Calculated properties

crystal & space group & system & method & remark & result \\
\hline
CoGe₂NiSi₂ & R-3m & - & PET-OMat-S (machine-learned potential) & - & volume per atom 14.1 Å^3/atom \\
Ga₂SSe₂ & Imm2 & -1% biaxial strain in the (001) plane & HSE06 hybrid DFT & - & calculated band gap 2.46 eV \\
CuGePt₂ & Cmmm & - & DFT (PBEsol) & - & density of states within about 0.2 eV of the Fermi energy 0.458 states/eV per atom; Fermi velocity averaged over the Fermi surface 5.048 10⁵ m/s; Hill-averaged shear modulus G_H 38.56 GPa; VRH-averaged elastic modulus E 108.9 GPa; Drude plasma energy ħω_p averaged over directions 5.282 eV; direction-averaged ρλ 11.27 10⁻¹⁶ Ω m² \\
Ge₂TaTi₂Zr & P4mm & - & WC & doubtful: it includes the strain energy of another functional's geometry & enthalpy of formation -0.63 eV/atom \\
NbSnSSe3 & P3m1 & - & r²SCAN+D3(BJ) & - & lowest zone-center optical phonon frequency (negative if imaginary) -33.71 cm^-1 \\
PbGe8Si3 & P3m1 & - & GFN1-xTB (tight binding) & without LO-TO splitting & ω_max(Γ) 365 cm^-1 \\
MgNSSc & P4/mmm & - & r²SCAN+D3(BJ)-ATM & - & highest phonon frequency at q = 0 for the cell used in the calculation 512.4 cm^-1 \\
Cl₅IP₃Rh₃ & P31m & - & DFT-LDA & - & volume per atom 20.0 Å^3/atom \\